First-principles data

At the r2SCAN+rVV10 level, Sb₂S₃(101) [Pnma] with a HoMg(110) [Pm3̄m] overlayer, coincidence cell 2 (remark: this method failed a lab check: work of separation) shows a work of interfacial separation of 2.50 J/m2.
At the r2SCAN+rVV10 level, P-3m1 SnSe2(0001) on P42/mnm SnO2(110), fit 2 shows a work of interfacial separation of 0.353 J/m2, a shortest interfacial contact distance of 2.94 Å and an interfacial dipole of -0.288 eV.